With mBEEF, we obtain for TiMo2Mn [F-43m] a density of states within about 0.4 eV of the Fermi energy of 0.748 states/eV per atom.
Calculations on Au1 In3 Pd4 [P4/mmm] with r2SCAN yield a lattice parameter a of 4.511 Å and a unit-cell edge length c of 6.704 Å.